First-principles data

4H-SiC, pair made of a Cl substitutional on C and interstitial N (Cl_C–N_i), ground-state configuration in each charge state by hybrid DFT (HSE06) (remark: not checked against measurements) => hydrostatic strain-induced shift in formation energy for charge state q = 0 at ΔV/V = -1.5% 357 meV, hydrostatic strain-induced shift in formation energy for charge state q = 0 at ΔV/V = +1.5% -350 meV, ΔE_form (-2% biaxial strain, (001) plane, q = 0) 191 meV, ΔE_form (+2% biaxial strain, (001) plane, q = 0) -223 meV, ΔE_form (-1% strain, uniaxial stress ∥ [100], q = 0, most stable orientation) 36 meV, ΔE_form (+1% strain, uniaxial stress ∥ [100], q = 0, most stable orientation) -46 meV
one H atom on free-standing monolayer h-BN with a four-atom hole (one N and its three neighbours) whose 6 rim atoms each carry one H by RPBE-D3(0) on r²SCAN+rVV10 geometries (remark: barely checked against measurements) => adsorption energy at the most favorable site (isolated-atom reference, positive if exothermic) 0.06 eV, formation energy at the deepest site with ½ H2 as reference 2.23 eV, relative stability vs an adatom on the pristine sheet at the deepest site (negative = more stable) -0.01 eV
V_O defect in the interface region of a-La2O3 on a-HfO2, 1.3 Å into the amorphous HfO2 from interface 1, total charge +1, reaction: H in the O vacancy → the vacancy + H on a nearby anion by r²SCAN + harmonic transition-state theory (remark: one path at one site in one model; only H's modes are counted; no tunnelling; not checked against measurements) => forward-rate isotope ratio, H over D, at T = 125 °C 1.4, forward-rate isotope ratio, H over D, at T = 400 °C 1.4
hexagonal La2O3, Ti substitutional on La (TiLa), charge +2, spin 1/2, about Cs symmetry, nucleus: Ti with 4 O at 1.82 to 1.84 Å, part of the defect, 3.32 Å from the atom with the most spin by r²SCAN on HSE06 geometries (remark: transition-metal guests' couplings missed their lab check; in a test radical the isotropic part was over 25% off the all-electron value) => ⁴⁷Ti isotropic hyperfine coupling constant 0.66 MHz, ⁴⁷Ti anisotropic hyperfine coupling b (A∥ = a + 2b) -0.14 MHz
SnO2 [P42/mnm], rutile-type structure, uniaxial tension along [100], other stresses relaxed by DFT-PBEsol (remark: past the first instability in r2SCAN) => true stress at 25% elongation 23.7 GPa, true stress at 27.5% elongation 24.4 GPa, true stress at 30% elongation 24.3 GPa, true stress at 32.5% elongation 24.2 GPa, true stress at 35% elongation 23.6 GPa
silicon adatom on rhodium (111) by transition-state theory on PBEsol (remark: the same calculation in r2SCAN+rVV10 missed its lab check on barriers) => per-path rate constant for hopping in the lowest-barrier direction at 25 °C 2.2e+07 s⁻¹, per-path rate constant for hopping in the lowest-barrier direction at 100 °C 2.6e+08 s⁻¹, per-path rate constant for hopping in the lowest-barrier direction at 250 °C 4.5e+09 s⁻¹, per-path rate constant for hopping in the lowest-barrier direction at 400 °C 2.2e+10 s⁻¹
TiN(111), with a full layer of O in the places of the next N, and H on one O in three, C atom (in C2H5Zn; bonded to 2 H, C and Zn) of the adsorbed product of the step O-H* + ZnEt2 → O-ZnEt* + C2H6, coverage 1.08 per nm² by r²SCAN ΔSCF on r²SCAN+rVV10 geometries (remark: not checked against measurements; an idealized termination; the product may have lower forms; the hole is probably overscreened in this small cell) => core-level C 1s binding-energy shift (relative to C bonded to 2 H, C and Zn in gaseous ZnEt2, after adding the adsorbate-free surface's work function) -1.38 eV, final-state (screening) part of the C 1s shift (relative to C bonded to 2 H, C and Zn in gaseous ZnEt2, after adding the adsorbate-free surface's work function) -1.34 eV
wurtzite GaN [P63mc], Cd on Ga's site next to Mn on Ga's site, charge 0, spin 3/2, about Cs symmetry, nucleus: Ga with 4 N at 1.89 to 2.01 Å, 3.24 Å from the atom with the most spin, mean of 2 alike by hybrid DFT (HSE06) (remark: the isotropic part lacks core polarization) => ⁶⁹Ga isotropic hyperfine coupling 24.8 MHz, anisotropic part (A∥ − a_iso)/2 of the ⁶⁹Ga hyperfine interaction 1.45 MHz
InP [F-43m], fluorine interstitial at the In-core 30-degree Shockley partial, Burgers vector 1/6⟨112⟩, line along ⟨110⟩, glide plane (111), core structure: glide set, with its core atoms paired along the line, one defect per 16.7 Å of line by DFT (r2SCAN) => nearest-neighbor distance of F at the dislocation core, charge state +1 2.11 angstrom, Löwdin charge on F at the dislocation core in charge state +1 -0.53 e, distance r from the core center, most stable site, charge state +1 0.9 angstrom, excess Voronoi volume of its most stable site in the clean dislocation core, for charge state +1 1.3 %
bare TiSi2 (001) substrate (C54 phase), surface Ti atom (bonded to 8 Si, and to O and C of the adsorbate; level with the adsorbate-free surface's top heavy atom) beside intact adsorbed Mo(CO)6, coverage 0.64 × 10¹⁴ cm⁻² by r²SCAN on r²SCAN+rVV10 geometries (remark: the thin slab distorts; the surface is metastable, as it has a lower form; at best metastable, as a reacted form is lower) => ground-state q_Bader(Ti) 1.31 e, Bader charge of Ti with the core hole (hole charge included) 0.91 e
RuF adsorbed on Ru/Si-terminated CsCl-type RuSi(110) precovered with 14.4 Ru per nm², slab area 0.97 × 10⁻¹⁴ cm² per cell by rev-vdW-DF2 (remark: this method missed its lab check on clean surfaces; the surface itself rearranges; the program warned about an electronic state) => formation energy referenced to solid Ru and gas-phase HF and H2 -1.10 eV, adsorption energy relative to that on the clean surface (positive = destabilized) -1.98 eV
α-cristobalite SiO2(101) slab bearing 4.9 single silanols (≡Si-OH) per square nanometer of surface, band of the Hf-O stretch of O bonded to Hf and In (mixed with the motion of the slab's own bonds; one mode per cell) at the reacting site after the step Hf-O-H* + InMe3 → Hf-O-InMe2* + CH4 (earlier: HfCl4 binds at O-H and loses Cl as HCl, then H2O replaces the grafted group's Cl with OH, releasing HCl (three times)), computational cell 1.6 nm² in area by rev-vdW-DF2 (remark: such values missed their lab check in r2SCAN+rVV10; the product may have lower forms; less sure, as it couples to atoms that were held) => harmonic frequency ω 659 cm-1
amorphous InGaZnO4 generated with a cooling rate of 3 K/ps, O atom (bonded to 2 Ga and 2 Zn at 1.88 to 2.09 Å), pristine structure from quench run 6 by HSE06 on r²SCAN geometries (remark: such values missed their lab check; a learned potential made the glass) => C_Q (e²qQ/h) of ¹⁷O 1.79 MHz
HfO2 [Pca21], pair made of a C substitutional on O and a F substitutional on O (CO–FO), charge +2, spin 1/2, on the O site with 3 Hf at a mean 2.10 Å and the O site with 3 Hf at a mean 2.10 Å, about C1 symmetry, nucleus: O with 3 Hf at 2.04 to 2.12 Å, 2.71 Å from the atom with the most spin by hybrid DFT (HSE06) (remark: the electron may be partly the host's own) => Fermi contact hyperfine coupling a_iso of ¹⁷O -7.42 MHz, ¹⁷O anisotropic HFCC A_aniso (A∥ = A_iso + 2A_aniso) -3.22 MHz, e²qQ/h for ¹⁷O 1.89 MHz, quadrupole asymmetry parameter 0.37, net unpaired spin inside the atomic Voronoi polyhedron 0.023 electrons, s-orbital spin population in the atom's PAW sphere 0.001 electrons
gas-phase dissociative ionization e⁻ + La(OH)(OiPr)2 → La(OH)(OiPr)⁺ + OiPr + 2 e⁻ by B2GP-PLYP-D3(BJ)//ωB97X-D3(BJ) (remark: not checked against measurements) => E_th (thermochemical, 0 K) 9.56 eV
InGaZnO4 (R3m) containing 1.4×10²¹ cm⁻³ of P_In defects (11.1% of In sites), non-SOC calculation, crystal with distinct Ga and Zn layers, ordered array of charge-neutral dopants, local symmetry C_s, undoped lattice constants from r2SCAN by DFT (r2SCAN) (remark: not checked against measurements; another form is close in energy, and other methods may prefer it) => calculated mean energy of the in-gap impurity band above the valence band maximum 1.12 eV, calculated lowest energy of the dopant-induced band in the gap, referenced to the top of the valence band 0.83 eV, calculated upper edge of the dopant-induced band in the gap with respect to the valence-band maximum 1.18 eV, degree of filling of the impurity band in the forbidden gap 100 %, percentage phosphorus character of the dopant-induced band in the gap 32 %, contribution of the atoms neighboring P to the in-gap impurity band 51 %
amorphous-state HfOF2, reaction Hf(py)2* + 4 F* → Hf vacancy + HfF4(py)2(g) (py = pyridine) at a top Hf atom (originally bonded to 6 F), periodic surface cell, 1.39 nm² in area by rev-vdW-DF2//r²SCAN+rVV10 (remark: not checked against measurements; a state may be metastable; one site of one small amorphous model) => ΔE_des of the etch product 2.89 eV
Rh in place of one Ta atom 1.2 Å below the Si-terminated TaSi2(10-12) surface by rev-vdW-DF2 (remark: this method missed its lab check on pure metals) => ΔE_sub (Rh from Rh(s), Ta to Ta(s)) -0.12 eV, segregation energy relative to the equivalent site 4.2 Å below the surface (negative if this site is favored) -1.03 eV
additional molybdenum atom in the amorphous Zn2SiO4 matrix, in the 0 charge state, mean over the most stable site of each cell by DFT (r2SCAN) (remark: a learned potential made the glass; charge or spin leaves the guest in some cells; an electronic state is unsure) => net Bader charge of Mo 1.67 e, total magnetic moment 4 μ_B
zincblende GaAs [F-43m], interstitial Ru (Ru_i), total magnetization (μB): 0 for q = +2, 1 for q = +1 by HISS (remark: this method missed its lab check) => (2+/+) CTL above the VBM 0.24 eV, (2+/+) CTL below the CBM 1.48 eV
H2(ads) on NH-precovered Mo(110) with a NH areal density of 12.5 × 10^14 cm⁻², slab area 1.12 × 10⁻¹⁴ cm² per cell by r²SCAN+rVV10//rev-vdW-DF2 (remark: the same calculation in rev-vdW-DF2 missed its lab check on clean surfaces; it may split as it lands; it binds differently on the clean surface) => adsorption energy relative to that on the clean surface (positive = destabilized) 0.38 eV
Zn2SnO4 (P4122) doped with 3.1×10^21 cm^-3 Ta on Zn sites (12.5% substitution), charge-neutral periodic doping, site bonded to 6 oxygen atoms, cell fixed to the undoped r2SCAN lattice, dopant site symmetry 1, no spin-orbit interaction by LAK on r²SCAN geometries (remark: not checked against measurements; its carriers are neither clearly free nor bound) => calculated average energy of the lowest minority-spin dopant band in the gap above the VB edge 0.22 eV, calculated bottom of the lowest minority-spin impurity band in the gap, above the valence band edge 0.09 eV, calculated upper band edge of the lowest minority-channel dopant band within the bandgap, referenced to the VBM 0.34 eV, filling of the lowest minority-spin impurity-derived band between the VBM and CBM 100 %, percentage of the lowest minority-spin impurity band in the gap residing on Ta 1 %, contribution from atoms neighbouring the Ta impurity to the lowest-lying minority-spin defect band in the gap 10 %
amorphous In-Ga mixed oxide with a molar In-to-Ga ratio of 1:2, Ga atom (bonded to 4 O; 3.91 Å from the defect) at an O vacancy holding one H (charge +1; as H on metal; the missing O was bonded to 1 In and 2 Ga; nearest metals Ga at 1.9 Å, In at 2.2 Å, Ga at 2.3 Å, Ga at 3.1 Å and Ga at 3.7 Å) by LAK on r²SCAN geometries (remark: such values missed their lab check; a learned potential made the glass) => nuclear quadrupole coupling constant C_Q of ⁷¹Ga 10.2 MHz
BiSbTe3 [P2/m], interstitial Ti (Ti_i), ordered alloy by r²SCAN+rVV10 => nearest-neighbour Ti–Te distance, charge state +3 2.81 angstrom, nearest-neighbour Ti–Sb distance, charge state 0 2.75 angstrom